Calculated properties

With r²SCAN+rVV10, we obtain for one Cl2 molecule in OSG (SiCOH) with one methyl group per three Si atoms (modeled as Si30C10O55H30) (at the transition state in the bottleneck of one simulation cell, within a ring of 9 Si and 9 O, centered 2.11 Å from the nearest atom of the unperturbed glass, shortest contact Cl···O 2.58 Å) (remark: the glass is a bond-switching model; a lower path may be missing) a net Bader charge on the molecule of -0.03 e, a bond distance within the molecule of 1.972 Å, a maximum displacement d_max of any glass atom of 1.66 Å and a glass strain energy of 0.69 eV.
Calculations on a surface Al atom (bonded to 5 O, and to N of the adsorbate; 2.0 Å below the adsorbate-free surface's top heavy atom) beside intact adsorbed N2H4 on non-crystalline Al2O3 carrying 7.2 OH per nm² of surface (adsorption density 0.90 nm⁻²) with PBEsol ΔSCF on r²SCAN+rVV10 geometries (remark: one small patch, and a learned potential made the glass; the surface is metastable, as it has a lower form) yield an aluminum 2p3/2 core-electron binding energy shift (ΔCEBE) from the same level in the substrate of 0.62 eV.
Calculations on an isolated Cu adatom on a pseudomorphic Ta monolayer on Mo(110) with transition-state theory on r²SCAN+rVV10 (remark: not checked against measurements; the added element's arrangement is assumed) yield a single-path hopping rate in the most favorable direction at 25 °C of 1.7e+07 s⁻¹, a single-path hopping rate in the most favorable direction at 100 °C of 1.6e+08 s⁻¹, a single-path hopping rate in the most favorable direction at 250 °C of 2.1e+09 s⁻¹ and a single-path hopping rate in the most favorable direction at 400 °C of 8.6e+09 s⁻¹.
Calculations on an O atom (bonded to 2 In and 1 Zn; 3.70 Å from the defect) at interstitial H (charge -1; as a hydroxyl; nearest metals Ga at 2.4 Å, Zn at 2.6 Å, In at 2.8 Å, Zn at 3.3 Å and Zn at 3.4 Å) in InGaZnO4 in a low-density amorphous state at 4.75 g/cm³ with r2SCAN meta-GGA (remark: such values missed their lab check; a learned potential made the glass; metals trap two of the electrons, and in HSE06 such forms are almost never as stable as charge +1; includes a lasting rearrangement of the glass) yield a ¹⁷O quadrupole coupling constant (C_Q) of 2.82 MHz and an asymmetry parameter of the nuclear quadrupole interaction of 0.46.
Calculations on the gas-phase reaction BiF3 + NH3 → BiF2(NH2) + HF with transition-state theory on ωB97M-V//PBE0-D3(BJ) (remark: not checked against measurements; the saddle lies below the separated products; the barrier from the reactants' complex may be much higher) yield a log10 of the effective first-order rate constant in s⁻¹ for 100 Pa of coreactant at 200 °C of 1.2, a log10 of the effective first-order rate constant in s⁻¹ for 100 Pa of coreactant at 300 °C of 1.9 and a log10 of the effective first-order rate constant in s⁻¹ for 100 Pa of coreactant at 400 °C of 2.1.
With rev-vdW-DF2 on r²SCAN+rVV10 geometries, we obtain for one He atom in non-crystalline HfAl2O5 (lowest-energy site in one cell, centered 2.35 Å from the nearest atom of the pristine glass, shortest contact He–O 2.44 Å) (remark: not checked against measurements; a learned potential made the glass) a solution energy (relative to the free gas, negative if bound) of 0.31 eV.
With PBEsol on r²SCAN+rVV10 geometries, we obtain for nitrogen substituted on the oxygen site at the 180° domain wall on (010) in ferroelectric Pca2_1 Hf0.5Zr0.5O2 (with the tetragonal pattern kept and the polar layers in register, cations ordered in planes that alternate along c, at +1% biaxial strain across the polar axis, charge -1, defect at (0.25, 0.75, 0.25) of the non-polar parent's cell, 3-fold O site, one defect per 53 Å² of wall, wall moving with oxygen staying in its cation tetrahedron) (remark: not checked against measurements; the wall slides freely from some places; uncorrected for its images' field, which can attract the wall) an overall activation energy for the domain wall to cross the defect, easier direction of 0.347 eV and a highest overall energy barrier for domain-wall motion past the defect in the harder direction of 0.354 eV.
With r²SCAN ΔSCF on r²SCAN+rVV10 geometries, we obtain for a C atom (in a molecule with no bond to the surface; bonded to 4 C) of intact adsorbed dicobalt hexacarbonyl tert-butylacetylene on non-crystalline SiO2 carrying 4.1 Si-CH3 terminations per nm² of surface (adsorption density 0.69 nm⁻²) (remark: its lab check passed, but had no case like this; one small patch, and a learned potential made the glass) a C 1s core-electron binding energy (CEBE) from the adsorbate-free substrate's vacuum level on a scale anchored to one measured line of 290.22 eV.
With rev-vdW-DF2//r²SCAN+rVV10, we obtain for the reaction SiHCl2* → SiHCl* + Cl* (decomposition of an adsorbed fragment; the group's Cl moves to a surface Ge atom that is three or more bonds from its site, and its Si atom bonds to a surface Ge atom that is two bonds from its site) at the two atoms of one dimer (Ge-SiHCl2 and Ge-H) on otherwise clean Si(001)-(2×1) with a Ge top layer (2.36 nm² simulation cell) (remark: not checked against measurements) a ΔE to the best-site product found of -0.01 eV.
With HSE06 on r²SCAN geometries, we obtain for an O atom (bonded to 2 In and 1 Ga; 3.82 Å from the defect) at interstitial H (charge -1; as a hydroxyl; nearest metals In at 2.6 Å, Ga at 2.6 Å, In at 2.6 Å, Ga at 2.9 Å and Ga at 3.3 Å) in amorphous In-Ga-Zn oxide (In:Ga:Zn = 1:2:1) (remark: such values missed their lab check; a learned potential made the glass; metals trap two of the electrons, and in HSE06 such forms are almost never as stable as charge +1; includes a lasting rearrangement of the glass) a ¹⁷O quadrupole coupling constant (C_Q) of 5.16 MHz.
With B2GP-PLYP-D3(BJ)//ωB97X-D3(BJ), we obtain for the gas-phase dissociative ionization e⁻ + Cl2O → ClO + Cl⁺ + 2 e⁻ (remark: not checked against measurements) a 0 K thermochemical threshold energy of 14.25 eV.
With optB88-vdW//rev-vdW-DF2, we obtain for the reaction Rh(acac)3* → Rh(CH3C(O)CHC(CH2)O)(acac)2* + H* on Rh(111) (acac: acetylacetonate) (remark: the same calculation in rev-vdW-DF2 missed its lab check) a barrier height from the adsorbed reactant to the transition state of 0.50 eV and an Ea,app (from the gas-phase reactant) of -2.02 eV.
With a collision-limit estimate on ωB97M(2)//PBE0-D3(BJ), we obtain for the gas-phase reaction Si5H12 → Si(SiH3)3 + SiH3 (remark: not checked against measurements) a common logarithm of an upper bound on the high-pressure-limit rate constant in s⁻¹ at 200 °C of -14.9, a common logarithm of an upper bound on the high-pressure-limit rate constant in s⁻¹ at 300 °C of -9.0 and a common logarithm of an upper bound on the high-pressure-limit rate constant in s⁻¹ at 400 °C of -4.8.
Calculations on a freestanding [110]-oriented nanowire, 0.76 nm in diameter, of tetragonal AlTi [P4/mmm] (indices of the four-atom cell, 8 atoms per repeat, as Al4Ti4) with r2SCAN meta-GGA yield a N_broken/N_bulk for bonds no longer than 3.37 Å in the ideal cut of 33 % and a share of atoms with fewer nearest neighbours than in the bulk (ideal cut) of 88 %.
Calculations on the reaction AlCl3(g) + Si2H6(g) → Al(SiH3)Cl2(g) + SiH3Cl(g) with PBE0-D3(BJ)//ωB97X-D3(BJ) (remark: not checked against measurements; part of the path wasn't followed, so the barrier may be higher) yield an activation enthalpy at 298 K relative to the separated reactants on the singlet surface of 102.3 kJ mol⁻¹.
With r²SCAN+rVV10, we obtain for polar orthorhombic (Pca21) ZrO2 with Al on 12.5% of the cation sites and compensating vacancies on 3.12% of the O sites, with the dopants filling adjacent cation planes in turn, normal to the polar phase's a axis (stress-free, Zr28Al4O62 cell, single domain, axis 1 the long one and 3 along the polarization as counted from fluorite) (remark: not checked against measurements; the polar phase is strongly distorted) a piezoelectric stress coefficient e33 of -1.51 C m⁻², a piezoelectric stress coefficient e31 of 0.12 C m⁻², a piezoelectric stress coefficient e32 of -2.52 C m⁻², a piezoelectric stress coefficient e15 of 0.02 C m⁻² and a piezoelectric stress coefficient e24 of 1.11 C m⁻².
With rev-vdW-DF2 on r²SCAN+rVV10 geometries, we obtain for the reaction Si-CH3 + HBr → Si-Br + CH4 of one molecule with one Si-CH3 bond in hydrogenated amorphous silicon carbonitride (SiCN:H) with 39% H (modelled as Si36N22C28H54) (at one 1.87 Å bond picked for a low transition state, with the attacked Si bonded to 1 N and 3 C, and the leaving C to 3 H and 1 Si at angles of 111°, 111° and 112° to the bond) (remark: the same calculation in r2SCAN+rVV10 missed its lab check on reaction energies; the glass is a bond-switching model) an overall reaction energy from the separated molecule and glass to the reacted glass and gaseous by-product (negative if exothermic) of -1.29 eV.
Calculations on a free-standing HfO2 slab (parent phase: monoclinic P21/c, orientation: (001), cation layers: 8) (relaxed in-plane lattice parameters, as-cut surface areas, clean surfaces) with r²SCAN+rVV10 (remark: not checked against measurements; the k-mesh can miss a band edge) yield a mean electron affinity χ of the two faces, referenced to the bulk conduction band minimum of 3.38 eV.
With harmonic transition-state theory on optB88-vdW//rev-vdW-DF2, we obtain for the reaction Ta(HN(CH3)2)(N(CH3)2)3(NH2)* → Ta(N(CH3)2)3(NH2)* + HN(CH3)2* on N-terminated ε-TaN(10-11) (remark: the same calculation in rev-vdW-DF2 missed its lab check on barriers; only an estimate, as no saddle converged; a reactant or product has no intact minimum) a common logarithm of the rate constant of the back reaction in s⁻¹ per site, at 300 °C and unit coverages of -11.1.
Calculations on the aqueous half-reaction [Fe(OH)3(H2O)3] + e⁻ ⇌ [Fe(OH)3(H2O)]⁻ + 2 H2O with r²SCAN-D4/SMD//B3LYP-D4 with no outer waters and a literature proton hydration energy (remark: the same calculation in ωB97M-V/SMD missed its lab check; the method's mean absolute error on like measurements is 0.26 V) yield a standard electrode potential relative to the standard hydrogen electrode (SHE) of -0.76 V.
Calculations on the gas-phase dissociation Ta(OMe)2⁺ → Ta(OMe)⁺ + OCH3 with ωB97M-V//ωB97X-D3(BJ) (remark: not checked against measurements; a ground state's spin is unsure) yield an energy change on dissociation at 0 K of 5.36 eV.
Calculations on adsorbed atomic Cl on the (111) surface of Ag [Fm-3m] (unreconstructed, with the A step (close-packed, with a square microfacet), on the vicinal (557) surface with terraces 14.1 Å wide, one Cl per 8.6 Å of step, with Cl in the terrace's middle, in an hcp hollow, bonded to 3 Ag of the terrace) with DFT (PBEsol) (remark: converged only to about 0.04 eV) yield a change in work function (Φ − Φ_clean) of 0.16 eV.
Calculations on cubic Bi3Ba4 [I-43d] (at the r2SCAN equilibrium geometry) with r²SCAN + SOC (remark: without dispersion, so weakly bound layers or chains may lie too far apart) yield a Sharvin conductance per unit area through the (001) plane of 0.0944 ×10¹⁵ S/m², a Sharvin conductance per unit area through the (110) plane of 0.0932 ×10¹⁵ S/m² and a Sharvin conductance per unit area through the (111) plane of 0.0959 ×10¹⁵ S/m².
With ωB97M-V//ωB97X-D3(BJ), we obtain for the gas-phase dissociation WO2(OEt)2⁺ → WO2(OEt) + OEt⁺ (rearranged) (remark: not checked against measurements) an energy change on dissociation at 0 K of 0.96 eV.